Within r2SCAN meta-GGA, Hg on the Al site (Hg_Al) (7-fold site) in monoclinic Al7Au2Sr3 (C2/m) (1 out of 21) is found to have a cell parameter a of 10.09 Å, a lattice constant b of 5.779 Å, a unit-cell parameter c of 9.616 Å, a ⟨dNN⟩ (dopant site, 7-fold coordination) of 2.941 Å and a change in average atomic volume of 0.637 %. Within HSE06 hybrid DFT, tetragonal GaLaMgPd2 (I-4m2) is found to have an electronic density of states near the Fermi level (within about 0.4 eV) of 0.474 states/eV per atom. A (010)-cut slab of Ag2F4Pd (thickness: approx. 9 Å, indexing: ordered cell, substitution: Cl for outermost F) was studied in HSE06 hybrid DFT, where its ionization potential equals 7.01 eV. Within PET-OMat-S (machine-learned potential), tetragonal Co5Ga2Mn (I4/mmm) is found to have a bulk modulus B0 of 160 GPa.